DFT results

| crystal | space group | system | method | remark | result |
|---|---|---|---|---|---|
| a-InGaZnO$_4$ (cooling rate 3 K/ps) | - | O atom (neighbours Ga at 1.95 Å (which has 4 O), Ga at 2.00 Å (4 O), In at 2.07 Å (4 O), Zn at 2.11 Å (5 O); 2.44 Å from the defect) at an O vacancy (charge +2; the missing O was bonded to 2 In, 1 Ga and 1 Zn; nearest metals Zn at 2.0 Å, In at 2.4 Å, Ga at 2.6 Å, In at 2.8 Å and Zn at 3.2 Å), 1 eV broadening, energy scale calibrated to ZnO's measured peak | LAK with a full core hole on r²SCAN geometries | not checked against measurements; a learned potential made the glass | peak cross-section of the O K-edge absorption (1st of 2 peaks) 1.04 Mb; peak cross-section of the O K-edge absorption (2nd of 2 peaks) 0.52 Mb |
| an O vacancy with added 2 H near the interface of amorphous HfO2 on amorphous SiO2 (model 2) | - | 0.3 Å into the amorphous HfO2 from interface 1 | r²SCAN | one site in one model; a lower structure may be missing; includes a wider rearrangement of the stack; its depth differs with its charge; not checked against measurements | binding energy (positive if bound) relative to 2 separate atoms of interstitial H 3.9 Å into the amorphous SiO2 (Fermi level at mid-gap of amorphous HfO2) 0.32 eV |
| amorphous Al$_2$O$_3$ surface with OH at an areal density of 7.2 nm⁻² | - | O atom (bonded to H and C; accepting an H bond from O, donating 2 H bonds to O) of intact adsorbed 2,2,6,6-tetramethyl-3,5-heptanedione (enol), coverage 0.45 per nm² | r²SCAN+rVV10 | one small patch, and a learned potential made the glass; the surface is metastable, as it has a lower form | bond length O-H 1.00 Å; bond length O-C 1.31 Å; hydrogen-bond length from H to its acceptor (accepted from O) 1.96 Å; shortest hydrogen-bond length from H to its acceptor (donated to O) 1.74 Å; height above the adsorbate-free surface's top heavy atom -0.3 Å |
| ScAl | No. 221 | vacancy-mediated cobalt diffusion, on Al's site, paired with a vacancy of Al | r²SCAN | not checked against measurements; the whole cell distorts, so it may depend on the cell's size; an upper bound; activation energies built on it missed their lab check | migration barrier (in all three dimensions) 2.79 eV; top of the highest hop in which the guest moves (above the lowest guest-vacancy pair) 2.37 eV |
| indium zinc oxide (amorphous, 1 In per 3 Zn) | - | In atom (with a share of the trapped electrons; neighbours O at 2.10, 2.13, 2.26, 2.36 and 2.36 Å; nearest metal Zn at 3.00 Å; 2.18 Å from the defect) at an O vacancy (charge 0; the missing O was bonded to 2 In and 2 Zn; nearest metals Zn at 1.8 Å, In at 2.2 Å, In at 2.2 Å, Zn at 2.4 Å and Zn at 3.1 Å) | r²SCAN | a learned potential made the glass; it may ionize in a larger cell | gain of s electrons in the atom's sphere (relative to the same atom without the defect) 0.05 |
| Ti-N bond cleavage of Ti(OH)$_3$-NHTi(OH)$_3$ by aqueous HO$_2$⁻ with retention of its O-O bond, as a cluster model of the oxidised surface of a nitride of Ti | - | 3 further explicit waters, etchant at 1 mol/L, a path on which the metal first binds the new group | r²SCAN-D4/SMD//B3LYP-D4 | this method missed its lab check; includes the metal's uptake of water; the metal may hold too few waters; forms with a further bridge, which can be much lower, were left out | Gibbs energy of the reactant complex relative to the separated reactants (25 °C) -72.7 kJ/mol; Gibbs energy of the first transition state relative to the separated reactants (Ti-O forms, 25 °C) -61.5 kJ/mol; Gibbs energy of the first intermediate relative to the separated reactants (with the bond whole and a new group other than water on the metal, 25 °C) -67.1 kJ/mol; Gibbs energy of the second intermediate relative to the separated reactants (with the bond whole and a new group other than water on the metal, 25 °C) -99.0 kJ/mol; Gibbs energy of the third transition state relative to the separated reactants (H transfer, 25 °C) -105.8 kJ/mol; Gibbs energy of the third intermediate relative to the separated reactants (with the bond whole and a new group other than water on the metal, 25 °C) -120.7 kJ/mol |
| a-InGaZnO (In:Ga:Zn = 2:1:2) | - | Zn atom (bonded to 4 O; 3.48 Å from the defect) at interstitial H (charge -1; as H on metal; nearest metals Zn at 1.6 Å, In at 1.9 Å, Ga at 3.4 Å, Zn at 3.5 Å and Zn at 3.5 Å) | r²SCAN | such values missed their lab check; a learned potential made the glass; usually not the lowest form at this charge | quadrupole coupling C_Q of ⁶⁷Zn 18.6 MHz; field-gradient asymmetry η 0.58 |
| bare MgO(100) | - | ligand transfer O* + POCl3 → O-POCl2* + Cl*, which hands Cl to a top Mg atom (originally bonded to 5 O), 1.41 nm² cell | r²SCAN+rVV10 | - | length of the new Cl-Mg bond in the product 2.39 Å; length of the new P-O bond in the product 1.55 Å |